DFT results

[DFT-r2SCAN] cubic cesium calcium bromide: formation energy per atom = -2.37 eV atom⁻¹
[DFT-PBEsol] YIn2Cu3O6 in C2/m: mass density = 5.905 g cm⁻³, avg. NN distance rNN = 1.917 angstrom, lattice parameter a = 5.852 angstrom, b = 10.13 angstrom, lattice constant c = 6.064 angstrom, angle β between the conventional lattice vectors a and c = 108.8 °